rVV10 predicts that C3Cd2MgN6 [C2/m] (remark: doubtful: it includes the strain energy of another functional's geometry) has a formation energy referenced to the R-3m phases of MgCN2 and CdCN2 of 3.486 meV atom⁻¹.
DFT-r2SCAN predicts that C3CdMg2N6 [C2/m] (remark: doubtful: it includes the strain energy of another functional's geometry) has a formation energy referenced to the R-3m phases of MgCN2 and CdCN2 of 5.636 meV atom⁻¹.